According to SevenNet-0+D3(BJ) (machine-learned potential), CdMgSe2Te4Zn4 (space group C222) (applied [100]–[010] shear of +1.2%) has an energy difference ΔE with respect to the unstrained lattice of 0.220 meV/atom and a shear stress τ of 0.210 GPa.

At the SG4 level, double perovskite La2NaO6Ta ((010) plane strained biaxially by -1.6%) shows an energy difference ΔE with respect to the unstrained lattice of 3.973 meV/atom and an average in-plane stress (σxx + σyy)/2 (tensile > 0) of -2.740 GPa.

According to PET-OMAD-S (machine-learned potential), O2RbSc (space group P63/mmc) (+1% uniaxial strain parallel to [1-100]) has an energy difference ΔE with respect to the unstrained lattice of 0.844 meV/atom and a longitudinal stress in uniaxial tension (+) or compression (−) of 1.866 GPa.

According to r2SCAN+D3(BJ)-ATM, Cu2GeTe4Zn (space group I-4) (-2% uniaxial strain parallel to [100]) has an energy difference ΔE with respect to the unstrained lattice of 1.582 meV/atom and a longitudinal stress in uniaxial tension (+) or compression (−) of -0.924 GPa.

According to r2SCAN, spinel cadmium indium oxide (space group Fd-3m) ((111) plane strained biaxially by -2.4%) has an energy difference ΔE with respect to the unstrained lattice of 12.58 meV/atom and an average in-plane stress (σxx + σyy)/2 (tensile > 0) of -6.151 GPa.

According to r2SCAN+SOC, BiLiRb2 (space group Cmcm) ((001) plane strained biaxially by -2%) has an energy difference ΔE with respect to the unstrained lattice of 2.556 meV/atom and an average in-plane stress (σxx + σyy)/2 (tensile > 0) of -0.507 GPa.

At the N12 level, Au3RbSi (space group R3m) ((11-20) plane strained biaxially by +0.5%) shows an energy difference ΔE with respect to the unstrained lattice of 0.279 meV/atom and an average in-plane stress (σxx + σyy)/2 (tensile > 0) of 0.420 GPa.

According to AM05, ordered Sn0.25Ge0.625Si0.125 (space group P3m1) (+3% uniaxial strain parallel to [0001]) has an energy difference ΔE with respect to the unstrained lattice of 8.385 meV/atom and a longitudinal stress in uniaxial tension (+) or compression (−) of 3.244 GPa.

According to PBEsol, BCl2CsO3Zn2 (space group R32) ((0001) plane strained biaxially by -0.5%) has an energy difference ΔE with respect to the unstrained lattice of 0.348 meV/atom and an average in-plane stress (σxx + σyy)/2 (tensile > 0) of -0.490 GPa.

At the r2SCAN level, Al4NSb3 (space group I-42m) (+3% uniaxial strain parallel to [110]) shows an energy difference ΔE with respect to the unstrained lattice of 6.560 meV/atom and a longitudinal stress in uniaxial tension (+) or compression (−) of 2.989 GPa.

At the PET-OMAD-S (machine-learned potential) level, In2Ni3Se2 shandite ((11-20) plane strained biaxially by -1.5%) shows an energy difference ΔE with respect to the unstrained lattice of 3.254 meV/atom and an average in-plane stress (σxx + σyy)/2 (tensile > 0) of -2.170 GPa.

According to PBEsol, BaIn2Se3Te (space group C2) ((100) plane strained biaxially by -1%) has an energy difference ΔE with respect to the unstrained lattice of 0.990 meV/atom and an average in-plane stress (σxx + σyy)/2 (tensile > 0) of -0.506 GPa.